When TlCuThSe3 in Cmcm is calculated with DD-r2SCANH with spin-orbit coupling, the theoretical band-gap energy is 2.69 eV.
We ran DFT-r2SCAN on tetragonal AsNaPd in I4/mmm and found that its magnetic moment per atom is 0.00 μB/atom.
When PtSnTe in Pca21 is calculated with DFT-HSE06, the theoretical band-gap energy is 0.16 eV.
When trigonal AsITe in P3m1 is calculated with r2SCAN+rVV10, the average volume per atom is 31.9 Å³/atom.
When monoclinic Cu2MgO4Zr in C2/m is calculated with r2SCANh, the theoretical band-gap energy is 2.93 eV.
When monoclinic Cl2Te11 in C2 is calculated with r2SCAN+D4, the average volume per atom is 34.3 Å³/atom.
When orthorhombic Be6FeNi in Pmmm is calculated with DFT-r2SCAN, the B0 is 154 GPa.
When tetragonal MgNa2S4Sn in I-42m is calculated with DFT-r2SCAN, the average volume per atom is 25.9 Å³/atom.